Crystal  Space group  Method  net magnetization [Bohr magnetons per atom]
YC$_{12}$I  P3  r2SCAN+rVV10  0.00